Relaxed structures from a DFT study of the reaction HCHO* → HCO* + H* on Ru(0001) precovered with 1.3 cod per nm²

They can include metastable forms and reference structures, such as a clean host or a free molecule. Learned potentials proposed many of the starting structures, and made any amorphous part.

A slab (C16H24Ru100), relaxed in rev-vdW-DF2 with the first 50 atoms held:
140
Lattice="13.5531 0 0 -6.7765 11.7373 0 0 0 25" pbc="T T F"
Ru 0 1.565 6
Ru 2.711 1.565 6
Ru 5.421 1.565 6
Ru 8.132 1.565 6
Ru 10.842 1.565 6
Ru -1.355 3.912 6
Ru 1.355 3.912 6
Ru 4.066 3.912 6
Ru 6.777 3.912 6
Ru 9.487 3.912 6
Ru -2.711 6.26 6
Ru 0 6.26 6
Ru 2.711 6.26 6
Ru 5.421 6.26 6
Ru 8.132 6.26 6
Ru -4.066 8.607 6
Ru -1.355 8.607 6
Ru 1.355 8.607 6
Ru 4.066 8.607 6
Ru 6.776 8.607 6
Ru -5.421 10.955 6
Ru -2.711 10.955 6
Ru 0 10.955 6
Ru 2.711 10.955 6
Ru 5.421 10.955 6
Ru 1.355 0.782 8.138
Ru 4.066 0.782 8.138
Ru 6.777 0.782 8.138
Ru 9.487 0.782 8.138
Ru 12.198 0.782 8.138
Ru 0 3.13 8.138
Ru 2.711 3.13 8.138
Ru 5.421 3.13 8.138
Ru 8.132 3.13 8.138
Ru 10.843 3.13 8.138
Ru -1.355 5.477 8.138
Ru 1.355 5.477 8.138
Ru 4.066 5.477 8.138
Ru 6.777 5.477 8.138
Ru 9.487 5.477 8.138
Ru -2.711 7.825 8.138
Ru 0 7.825 8.138
Ru 2.711 7.825 8.138
Ru 5.421 7.825 8.138
Ru 8.132 7.825 8.138
Ru -4.066 10.172 8.138
Ru -1.355 10.172 8.138
Ru 1.355 10.172 8.138
Ru 4.066 10.172 8.138
Ru 6.777 10.172 8.138
Ru -0.009 1.573 10.279
Ru 2.706 1.566 10.263
Ru 5.434 1.57 10.256
Ru 8.144 1.565 10.28
Ru 10.844 1.584 10.26
Ru -1.368 3.899 10.284
Ru 1.366 3.914 10.276
Ru 4.064 3.901 10.276
Ru 6.769 3.916 10.282
Ru 9.505 3.905 10.27
Ru -2.703 6.259 10.273
Ru 0.002 6.254 10.268
Ru 2.709 6.261 10.276
Ru 5.421 6.256 10.264
Ru 8.127 6.258 10.263
Ru -4.064 8.63 10.259
Ru -1.356 8.62 10.27
Ru 1.36 8.602 10.267
Ru 4.057 8.603 10.268
Ru 6.783 8.617 10.272
Ru -5.398 10.948 10.267
Ru -2.726 10.946 10.262
Ru 5.424 10.945 10.263
Ru -0.002 10.956 10.266
Ru 2.716 10.955 10.268
Ru 9.451 0.729 12.325
Ru 6.797 0.774 12.319
Ru 12.181 0.75 12.35
Ru 5.431 3.121 12.329
Ru 2.711 3.16 12.325
Ru -1.319 5.539 12.326
Ru 1.371 5.488 12.338
Ru 4.075 5.466 12.337
Ru 6.736 5.502 12.324
Ru 9.51 5.474 12.339
Ru 0.016 7.813 12.325
Ru 2.706 7.828 12.335
Ru 5.402 7.816 12.321
Ru 8.084 7.822 12.347
Ru 4.073 10.139 12.324
Ru -1.282 10.162 12.325
Ru 1.348 10.181 12.329
Ru 6.705 10.164 12.319
Ru 1.352 0.78 12.351
Ru 4.095 0.805 12.353
Ru 0.026 3.147 12.37
Ru 8.119 3.092 12.38
Ru -2.658 7.851 12.354
Ru 10.851 3.135 12.823
Ru -4.068 10.171 12.818
H 12.373 0.816 14.189
H 1.66 0.888 14.236
H 3.93 0.938 14.191
H 8.124 3.439 14.233
H 9.257 5.404 14.167
H -2.974 7.707 14.213
H 8.276 7.667 14.185
C 11.629 1.719 14.326
H -0.071 2.827 14.265
C 10.004 4.501 14.324
C -4.856 8.758 14.323
C -3.247 11.572 14.318
C -1.204 2.975 14.426
C 9.268 3.254 14.386
C -3.408 8.768 14.388
C -4.695 11.559 14.403
H 10.141 0.318 14.915
H -1.296 10.985 14.928
H -2.067 5.881 14.974
H 6.758 9.342 14.964
C 10.57 1.256 15.315
C 7.792 9.43 15.343
C -2.326 10.892 15.319
C -2.526 4.952 15.356
C 9.442 2.272 15.54
C -2.65 9.409 15.548
C -1.412 3.926 15.6
C -5.429 10.911 15.574
H 8.495 1.73 15.686
H -1.709 8.857 15.702
H -0.469 4.459 15.796
H -6.363 11.463 15.764
H 11.05 0.985 16.277
H 10.518 5.219 16.304
H 7.819 8.867 16.297
H -2.342 11.451 16.276
H 9.617 2.852 16.464
H -1.626 3.323 16.5
H -3.246 9.276 16.468
H -4.808 11.035 16.479
